Compound  System  Functional  Remark  Deuterium isotope shift of the vibrational frequency in the harmonic approximation (both defect H atoms replaced by D) [cm-1]  Ratio of harmonic wavenumbers before and after replacing both H atoms in the defect with deuterium  Harmonic isotopic shift on replacing a nearby ¹⁶O with ¹⁸O [cm-1]
magnesium monoxide  (H_i–H_i) defect complex, charge 0, C3v symmetry, local vibrational mode: the 4th highest of 4, mainly a rattling of the whole H2 molecule  r2SCAN meta-GGA  the structure may be metastable in r2SCAN; the structure changed as it relaxed  -219.8  1.247  -11.4